Simulation summary

- wolframite-type indium niobate, Gd substituting for Nb, 1 out of 4: DFT-r2SCAN cell spin magnetic moment 5 μB, maximum local spin moment 6.655 μB
- Pb7F12Cl2 (space group P-6), neutral F vacancy (7-fold site), 42-atom cell: r²SCAN+rVV10 cell spin magnetic moment 1 μB, maximum local spin moment 0.107 μB
- MnCaF6 (space group R-3, no. 148), neutral Mn-on-Ca antisite, supercell of 32 atoms: DFT-r2SCAN cell spin magnetic moment 17 μB, maximum local spin moment 4.144 μB
- Cd3Zn2Se2Te3 (space group Cm), In substituting for Cd (next to 4 Se), 1 in 9: DFT-HSE06 (remark: doubtful) cell spin magnetic moment 0.500 μB, maximum local spin moment 0.131 μB
- Ti3Sr2O8 (space group C2/m, no. 12), In substituting for Ti (site 2 of 2), 1 out of 6: r²SCAN-L cell spin magnetic moment 1 μB, maximum local spin moment 0.396 μB
- melilite-type MnSr2Ge2OS6, Cl substituting for O, 1 out of 4: rMS-RPBEl (remark: not the ground state) cell spin magnetic moment 19 μB, maximum local spin moment 4.299 μB
- FeAsO4 (ferric arsenate) (space group P-1, no. 2), neutral O monovacancy (site 2 of 4), supercell of 36 atoms: r²SCAN+rVV10 cell spin magnetic moment 0.000 μB, maximum local spin moment 3.954 μB
- NaGeSb (space group P63mc), Sn substituting for Sb, 1 in 8: PBEsol+D3(BJ) (remark: doubtful) cell spin magnetic moment 0.000 μB, maximum local spin moment 0.000 μB
- α-silicon nitride, Ag substituting for Si (site 1 of 2), 1 out of 24: OFR2 cell spin magnetic moment 1 μB, maximum local spin moment 0.262 μB
- TiSr2O3F2 (space group P4/nmm, no. 129), vanadium substituting for Ti, dopant: V, 12.5%: DFT-PBEsol cell spin magnetic moment 1 μB, maximum local spin moment 0.644 μB
- CdCs2S2 (space group Ibam, no. 72), Ga substituting for Cd, 1 out of 6: r²SCAN+D4 cell spin magnetic moment 1 μB, maximum local spin moment 0.235 μB
- TlRbS5 (space group Cm, no. 8), neutral Tl monovacancy, supercell of 28 atoms: DFT-PBEsol cell spin magnetic moment 0.999 μB, maximum local spin moment 0.145 μB
- Rh9Fe2Mn (space group P4/mmm, no. 123), neutral Rh monovacancy (site 1 of 4), supercell of 48 atoms: DFT-r2SCAN (remark: not the ground state; doubtful) cell spin magnetic moment 47.94 μB
- FrK2CrO4 (space group I-42m), neutral Cr vacancy, 32-atom cell: DFT-r2SCAN cell spin magnetic moment 2 μB, maximum local spin moment 0.393 μB
- HNiOF (space group R3m, no. 160), Bi substituting for Ni, 1 out of 7: PBEsol+U cell spin magnetic moment 11 μB, maximum local spin moment 1.697 μB
- gamma-nickel(II) orthosilicate, P substituting for Ni, 1 out of 8: DFT-PBEsol cell spin magnetic moment 13 μB, maximum local spin moment 1.593 μB
- TlRbI2 (space group R3m, no. 160), Hg substituting for Tl, 1 out of 7: EV93 cell spin magnetic moment 0.998 μB, maximum local spin moment 0.358 μB
- MnFr2Cl4 (space group I4/mmm, no. 139), neutral Cl monovacancy (next to 1 Mn), supercell of 28 atoms: DFT-PBEsol (remark: doubtful) cell spin magnetic moment 0.044 μB, maximum local spin moment 4.230 μB
- wolframite-type nickel molybdate, Ca substituting for Mo, dopant: Ca, 12.5%: DFT (LDA) (remark: not the ground state) cell spin magnetic moment 12 μB, maximum local spin moment 1.434 μB
- ramsdellite titania (space group Pnma, no. 62), Ca substituting for Ti, dopant: Ca, 6.25%: N12 (remark: doubtful: the moment doesn't fit the electron count, so bands are partly filled on this k-mesh) cell spin magnetic moment 1.137 μB, maximum local spin moment 0.097 μB
- CuB2SnO6 (space group P-1, no. 2), neutral Cu-on-B antisite, supercell of 30 atoms: AK13 cell spin magnetic moment 3 μB, maximum local spin moment 0.714 μB
- ordered K0.8Na0.2At (space group R-3m, no. 166), Se substituting for At (site 2 of 3), 1 out of 15: rVV10 cell spin magnetic moment 1 μB, maximum local spin moment 0.453 μB
- Pt2Pd (space group I4/mmm), Co substituting for Pt, 1 in 18: SCAN+rVV10 (remark: doubtful) cell spin magnetic moment 5.477 μB
- PdCo3 (space group P4/mmm, no. 123), neutral interstitial B, supercell of 32 atoms: r²SCAN+rVV10 (remark: doubtful) cell spin magnetic moment 47.1 μB
- ordered Mg0.25Cd0.75S0.75Se0.25 (space group P1, no. 1), Bi substituting for Cd (next to 3 S and 1 Se), 1 out of 12: DFT-PBEsol (remark: doubtful: the moment doesn't fit the electron count, so bands are partly filled on this k-mesh) cell spin magnetic moment 0.833 μB, maximum local spin moment 0.210 μB
- AuK4Cl3 (space group Pm-3m, no. 221), Se substituting for Cl, 1 out of 12: DFT (LDA) cell spin magnetic moment 1 μB, maximum local spin moment 0.765 μB
- KNbO3 (space group Fd-3m), Zr substituting for Nb, 1 in 8: DFT-PBEsol cell spin magnetic moment 0.963 μB, maximum local spin moment 0.055 μB
- LiNbO3-type zinc metatitanate (space group R3c, no. 161), In substituting for Zn, 1 out of 8: SCAN+rVV10 cell spin magnetic moment 1 μB, maximum local spin moment 0.153 μB
- InSb2S4F, Mg substituting for Sb (5-fold site) in a sheet, 1 out of 8: DFT-PBEsol cell spin magnetic moment 0.996 μB, maximum local spin moment 0.144 μB
- Pb2AlNaO6 (space group R3, no. 146), neutral Pb monovacancy (site 1 of 2), supercell of 40 atoms: PBEsol+SOC cell spin magnetic moment 4 μB, maximum local spin moment 0.567 μB, magnitude of the largest atomic orbital magnetic moment 0.005 μB
- Mg3Pb3P2TeO14 (space group P321), N substituting for O (site 3 of 3), 1 in 28: DFT-r2SCAN cell spin magnetic moment 1 μB, maximum local spin moment 0.555 μB
- CuAsO4 (space group I-4, no. 82), neutral interstitial H, supercell of 24 atoms: DFT (LDA) (remark: doubtful: the run may have ended in a false, metastable or unconverged electronic or spin state) cell spin magnetic moment 0.000 μB, maximum local spin moment 0.000 μB